First-principles data

formula, symmetry, system, theory, remark, surface formation energy [J/m²]
Al4Si4C7(0001) surface, R-3m, -, r²SCAN, -, 1.07
PrPdGa2(112) surface, Cmcm, -, r²SCAN, -, 1.12
Ni3P, Pnma, "(111) surface, no spin", r2SCAN+rVV10, -, 2.10
Na3AuO2(001) surface, Ibam, -, r²SCAN, -, 0.60
UCoGa5(001) surface, P4/mmm, alt. termination, r²SCAN, -, 1.56
Cs2KYH4F2(110) surface, I4/mmm, -, r²SCAN, -, 0.27
Zr3Re2OsSi2B, Amm2, (011) surface, r²SCAN, -, 2.71
Cs2Ba2Zn3P4(10-10) surface, P-3m1, -, r²SCAN, -, 0.43
GdRu2Si, Cmcm, (110) surface, r²SCAN, -, 1.82
Ta2FeRu3Al2(113) surface, P-4m2, NSP calculation, r²SCAN, -, 3.23
Ni7PdSi8(100) surface, P-1, NSP calculation, r²SCAN, -, 1.77
AgScHfSe4(010) surface, Pm, -, r²SCAN, -, 0.53
NiGa16TiSn6O40, P1, "(02-1) surface, no spin", r²SCAN, may be polar, 1.13
LiTl11Pa4F32, P1, (10-1) surface, r²SCAN, perhaps lowered by a distortion, 0.15
DyAl3C3(11-20) surface, R3m, -, r2SCAN+rVV10, -, 2.33
LiAg4F5, I4, (101) surface, r²SCAN, may be polar, 0.54
Zn23SnTe24(100) surface, P-4m2, -, r2SCAN+rVV10, -, 0.36
Nb3WB4(104) surface, Amm2, -, r²SCAN, -, 3.41
Ni2GaSb2(0001) surface, P-3m1, NSP calculation, r²SCAN, -, 0.08
GaAlN2, Pna21, (110) surface, r2SCAN+rVV10, -, 2.40
Sr10Ca2Ga4Al10O32Te(110) surface, I-4, -, r²SCAN, may be polar, 1.13
Li6TaSb17O48, P1, (021) surface, r²SCAN, perhaps lowered by a distortion, 1.68
Mo4NiC2(112) surface, I4/mmm, NSP calculation, r²SCAN, -, 1.96
Na2Pt8P(131) surface, Amm2, -, r²SCAN, -, 1.40